First-principles data

When B1-MoN (Fm-3m) is calculated with LDA+SOC, the density of states within about 0.2 eV of the Fermi level is 0.813 states/eV per atom and the mean Fermi velocity is 6.301 10⁵ m/s. We ran DFT (r2SCAN) on Na4RuPtSb4 (C2/m, no. 12) (+1.5% uniaxial deformation along [010]) and found that its lattice constant a is 14.05 Å, its lattice constant b is 6.344 Å, its lattice constant c is 5.723 Å, its density is 5.706 g/cm³, its mean distance to the nearest neighbour is 2.836 Å and its shortest distance from Ru to its first shell of neighbours is 2.641 Å. When Cd4Zn2S3Se3 (P3m1) (+1.5% biaxial strain in the (0001) plane) is calculated with Stillinger-Weber (force field), the volume is 25.0 Å³/atom. We ran DFT-PBEsol on W2Rh2C (R-3m, no. 166) ((0001) plane strained biaxially by -1.5%) and found that its density of states within about 0.2 eV of the Fermi level is 0.717 states/eV per atom, its energy relative to the unstrained cell is 9.379 meV/atom and its mean in-plane stress, positive in tension is -8.233 GPa. We ran LAK on Sr3O2Se (P-3m1, no. 164) and found that its volume is 21.7 Å³/atom. We ran DFT-PBEsol on Rb2TiCl4Br2 (Imm2, no. 44) and found that its formation energy is -1.81 eV/atom. We ran DFT (r2SCAN) on Be (P63/mmc) (+1.6% biaxial strain in the (0001) plane) and found that its lowest optical phonon at the zone centre (negative if imaginary) is 470.4 cm⁻¹. We ran GFN1-xTB (tight binding) on SnSi5 (P2/m, no. 10) and found that its shear modulus (Hill average) is 37.96 GPa, its Young's modulus (Hill average) is 98.10 GPa, its Poisson's ratio (Hill average) is 0.292, its Vickers hardness (empirical estimate) is 5.731 GPa, its longitudinal speed of sound in a polycrystal is 6.487 km/s and its transverse speed of sound in a polycrystal is 3.514 km/s. When Sr2RhO4 (I4/mmm, no. 139) is calculated with DFT-PBEsol (remark: doubtful: it includes the strain energy of another functional's geometry), the formation energy is -2.01 eV/atom. When TaNbCN (P-6m2, no. 187) ((0001) plane strained biaxially by -1%) is calculated with PET-MAD-S 1.6 (machine-learned potential), the energy relative to the unstrained cell is 3.897 meV/atom and the mean in-plane stress, positive in tension is -5.674 GPa. We ran DFT (LDA) on PbSiC2 (P-4m2) and found that its volume is 13.4 Å³/atom. We ran SevenNet-0 (machine-learned potential) on In3GaN4 (P3m1, no. 156) and found that its formation energy is -0.04 eV/atom.